| compound | space group | system | method | remark | magnetic moment [μB per atom] |
|---|---|---|---|---|---|
| Zr-Ti-Ga compound Zr2TiGa2 | #127 | (100) face, 10.5 Å film | HSE | - | 0.49 |
| Ti2VGe2 | P4/mbm | (100) surface, 13.1 Å film | r²SCAN | - | 0.37 |
| beta-cobalt pyroarsenate | - | - | HISS | - | 0.55 |
| sodium lithium manganese iodide (NaLiMnI4) | #82 | - | HSE | - | 0.71 |
| WTi2S6 | P-31m | - | OFR2 | - | 0.20 |
| V-Mo compound VMo2 | #139 | (001) face, 4.6 Å film | rev-vdW-DF2 | - | 0.29 |
| calcium manganese iron germanide (CaMnFeGe2) | #119 | - | r²SCAN | - | 0.81 |
| AgNiO2 (silver nickelate) | #15 | (001) face, 5.0 Å film | r²SCAN | - | 0.25 |
| CeSb | Fm-3m | (001) surface, 12.5 Å film | r²SCAN | - | 0.50 |
| W-Co-Al compound WCo3Al2 | #123 | (101) face, 10.5 Å film | GGA-PBEsol | - | 0.09 |
| Fe-Ir-Rh compound FeIr4Rh3 | #12 | (010) face, 4.0 Å film | optB88-vdW | - | 0.29 |
| FeCo4 | R-3m | (0001) surface, 4.0 Å film | optB88-vdW | - | 1.97 |
| silver manganese selenide (AgMnSe2) | #164 | (11-20) face, 7.5 Å film | GGA-PBEsol | - | 1.00 |
| FeF2 (iron(II) fluoride) | #12 | (110) face, 3.7 Å film | GGA-PBEsol | not the ground state | 1.33 |
| Co-Cu compound Co2Cu5 | #12 | (001) face, 7.6 Å film | r²SCAN+rVV10 | - | 0.58 |
| manganese ruthenium cobalt arsenide (Mn3Ru2CoAs3) | #38 | (010) face, 22.0 Å film | r²SCAN | - | 1.43 |